Computed values

1. free-standing (011) slab of nonpolar orthorhombic (Pbcn) HfO₂ with 8 cation layers, indexed on a 4.9 × 5.7 × 5.2 Å cell, with 3 H2O taken up on each face per 38 Å² cell: r2SCAN+rVV10 (remark: not checked against measurements) interlayer spacing between cation layers 1 and 2 (numbered from the surface, averaged over both faces) 1.905 angstrom, interlayer spacing between cation layers 2 and 3 (numbered from the surface, averaged over both faces) 1.943 angstrom, interlayer spacing between cation layers 3 and 4 (numbered from the surface, averaged over both faces) 1.931 angstrom, interlayer spacing between cation layers 4 and 5 (numbered from the surface, averaged over both faces) 1.916 angstrom